Computed values

## bare Mo(110), loss peak (mostly the C-H stretch of CH3 bonded to N; the higher in wavenumber of 2 such) in the infrared difference spectrum (after less before, reacting groups only, field normal to the surface, 20 cm-1 line width) of the step NMe2* → NMe* + CH3* (earlier: NMe2 is adsorbed alone), 1.1 nm² cell
r2SCAN+rVV10 results
remark: such values missed their lab check in r2SCAN+rVV10; the product may have lower forms
harmonic frequency ω: 2982 1/cm

## β-silicon nitride [No. 176], aluminum-boron pair (Al_Si–B_Si), q = -1, S = 1/2, approximate Cs symmetry
DD-PBE0 on HSE06 geometries results
total spin-up minus spin-down population of the Al atoms: 0.00 electrons
total spin-up minus spin-down population of the B atoms: -0.01 electrons
total spin-up minus spin-down population of the N atoms: 1.00 electrons
total spin-up minus spin-down population of the Si atoms: 0.01 electrons